Computed values

Formula, Space group, Method, Formation energy from the elements [eV atom⁻¹]
Na2YScTe4, "P-3m1, no. 164", r2SCAN+rVV10, -1.48
MgCrMoO4, "C2, no. 5", r2SCAN, -2.36
Sc2Ni2In, "Immm, no. 71", r2SCAN, -0.50
Hf2ZrSe6, "P-3m1, no. 164", r2SCAN+D4, -1.56